| formula | case | theory | remark | initial-state Hf 4f binding-energy shift caused by the defect (one atom 3.6 Å from the defect's centre, the lower in value of 2 sorts there) [eV] | initial-state Hf 4f binding-energy shift caused by the defect (one atom 3.6 Å from the defect's centre, the higher in value of 2 sorts there) [eV] | initial-state O 1s binding-energy shift caused by the defect (one atom 3.6 Å from the defect's centre) [eV] | initial-state O 1s binding-energy shift caused by the defect (one atom 3.7 Å from the defect's centre) [eV] |
|---|---|---|---|---|---|---|---|
| monoclinic HfO2(001) on amorphous SiO2 | O vacancy (charge +2; 5.9 Å into the monoclinic HfO2 from the interface; nearest its centre are O at 2.1 Å, Hf at 2.3 Å and Hf at 2.3 Å) in a stack | PBEsol on HSE06 geometries | atoms' shifts narrowly missed their lab check; one small model of the interface | 0.33 | 0.44 | 0.41 | 0.25 |